| crystal | space group | system | method | density of states within about 0.4 eV of the Fermi level [states/eV per atom] |
|---|---|---|---|---|
| ZrSnPt3Se10 | P3m1 | +1.6% biaxial strain in the (0001) plane | r2SCAN+rVV10+SOC | 0.175 |